DFT results

With r²SCAN+rVV10, we obtain for SrCaZnSb2 (Cmc21) a nearest neighbours (Zn–Sb) of 2.72 Å, a nearest neighbours (Ca–Sb) of 3.12 Å and a nearest neighbours (Sr–Sb) of 3.31 Å.